DFT results

- FeB-type YPt [Pnma]: r²SCAN+rVV10 density ρ 10.83 g/cm^3, energy relative to competing phases -93 meV/atom, cohesive energy 6.55 eV per atom, density of states at the Fermi energy 0.56 per eV per atom
- Zr4CN3 [R-3m], (01-18) surface: the study of adsorption in HSE06 (starting from r²SCAN's structures) oxygen adsorption energy calculated with the HSE06 hybrid functional -0.708 eV
- Ba4BiAsO [I4mm]: r²SCAN+rVV10 V/N 35.1 Å³ per atom
- triclinic sodium gallium arsenide (Na6GaAs3) [P-1], (001) face: RPBE ΔE_ads of undissociated CO2 at the RPBE level -0.76 eV